[DFT (PBEsol)] PbHg (No. 187): lowest optical phonon at the zone centre (negative if imaginary) = 24.79 cm⁻¹